formula; symmetry; method; result
orthorhombic Sc3FeGa5; Amm2, No. 38; r2SCAN; "electrons per atom (filled shells, Sc 3d) 1.9; band centre from the Fermi level (filled shells, Sc 3d) -1.81 eV; electrons per atom (filled shells, Fe 3d) 6.8; band centre from the Fermi level (filled shells, Fe 3d) -2.24 eV; electrons per atom (filled shells, Ga 4s) 1.1; band centre from the Fermi level (filled shells, Ga 4s) -6.94 eV"
tetragonal Ti2CoRh; P4/mmm, No. 123; r2SCAN; states at the Fermi level 0.64 per eV per atom
rhombohedral Yb6RuO12; R-3, No. 148; r2SCAN; "resistivity times mean free path along worst axis 68.9 ×10⁻¹⁶ Ω m²; spin polarisation of current -98 %"
triclinic C2H18CoN2O12S2; P-1, No. 2; HSE06; sizes of the largest moments within atomic spheres (Co) 2.66 μB
monoclinic MnNb2S6; C2/m, No. 12; HSE06; theoretical band gap 0.10 eV
La3Cu2Ga9; Immm; r2SCAN; "permittivity at 633 nm (ε1) -1.9; permittivity at 633 nm (ε2) 28"
tetragonal Mn6AlGe; P4/mmm, No. 123; r2SCAN; "nearest neighbours (Mn–Al) 2.67 Å; nearest neighbours (Mn–Mn) 2.67 Å; nearest neighbours (Mn–Ge) 2.68 Å"
monoclinic Na2Mn2Fe(PO4)3; C2, No. 5; r2SCAN+U; "nearest neighbours (P–O) 1.52 Å; nearest neighbours (Fe–O) 1.95 Å; nearest neighbours (Mn–O) 2.03 Å; nearest neighbours (Na–O) 2.29 Å"